Simulation summary

[DFT-r2SCAN] Ru3Cu2Co2 (space group C2/m): density of states within about 0.2 eV of the Fermi level = 0.969 states/eV per atom, spin polarisation near the Fermi level = -15.89 %, largest spin moment on one atom = 2.005 μB
[DFT-PBEsol] YIrGe2 (space group Cmcm), same cell size and shape as YCoGe2: density of states within about 0.2 eV of the Fermi level = 0.417 states/eV per atom
[LAK] NbIrGa5 (space group P4/mmm), same cell size and shape as ZrIrGa5: density of states within about 0.2 eV of the Fermi level = 0.453 states/eV per atom
[r²SCAN-L] Nb6MoPd (space group Cmmm), at 12 GPa: density of states within about 0.2 eV of the Fermi level = 0.766 states/eV per atom
[OFR2] Nb4V2Mo3 (space group P-3m1): density of states within about 0.2 eV of the Fermi level = 1.069 states/eV per atom
[DFT-PBEsol] Hf2TlC (space group P63/mmc), uniaxial strain ε = +3% along [0001]: density of states within about 0.2 eV of the Fermi level = 0.242 states/eV per atom, energy relative to the unstrained cell = 9.652 meV/atom, uniaxial stress, positive in tension = 6.332 GPa
[DFT (LDA)] MgRuIrSn (space group F-43m): density of states within about 0.2 eV of the Fermi level = 0.370 states/eV per atom, mean Fermi velocity = 6.893 10⁵ m/s
[DFT-PBEsol] LaAgPb (space group P63mc): density of states within about 0.2 eV of the Fermi level = 0.194 states/eV per atom, shear modulus (Hill average) = 36.59 GPa, Young's modulus (Hill average) = 92.73 GPa, elastic constant C11 = 124.0 GPa, elastic constant C12 = 60.56 GPa, elastic constant C13 = 39.15 GPa